| compound | space group | theory | DOS at the Fermi level [per eV per atom] |
|---|---|---|---|
| YZn3Ga | I4mm | r2SCAN | 0.33 |
| tetragonal Cr3RuRh4 | I4/mmm | r2SCAN | 0.75 |
| trigonal Sc39N34 | P-3m1 | r2SCAN | 0.16 |
| monoclinic CsK2OsBr8 | P2/m | r2SCAN+rVV10 | 0.13 |
| Mn2AgZn9 | P4/mmm | r2SCAN | 0.29 |
| orthorhombic Sc2Ni2Ga | Cmmm | r2SCAN | 0.56 |
| tetragonal CaYAu2 | P4/mmm | r2SCAN | 0.65 |
| orthorhombic Y10Si17 | Imm2 | r2SCAN | 0.20 |
| tetragonal AgAu6Zn4 | I-42m | r2SCAN | 0.24 |
| orthorhombic TiAlSi | Cmcm | r2SCAN | 0.37 |
| trigonal Ti9C4O2 | P-3c1 | r2SCAN | 0.69 |
| monoclinic Mg2Ag5Au5 | C2/m | r2SCAN | 0.25 |
| tetragonal Sc2MgNbC | P4/mmm | r2SCAN | 0.50 |
| Sr2Pd6InSb | C2/m | r2SCAN | 0.46 |
| HfZr2NbO | P4/mmm | r2SCAN | 0.55 |
| tetragonal CaSc4Ir5 | P4/mmm | r2SCAN | 0.24 |
| hexagonal SrScIn | P63/mmc | r2SCAN | 0.15 |
| monoclinic Dy2Sb5 | P21/m | r2SCAN+rVV10 | 0.22 |
| tetragonal ScZrSb2 | I41/amd | r2SCAN+rVV10 | 0.48 |
| triclinic Bi2NiOsO8 | P-1 | r2SCAN+U | 0.017 |
| hexagonal Ag3Zn3In | P63/m | r2SCAN | 0.24 |
| monoclinic Y5SbTe5 | C2/m | r2SCAN+rVV10 | 0.32 |
| monoclinic La6Bi2As3Te | C2/m | r2SCAN+rVV10 | 0.23 |
| hexagonal V4AuGaN2 | P-6m2 | r2SCAN | 0.50 |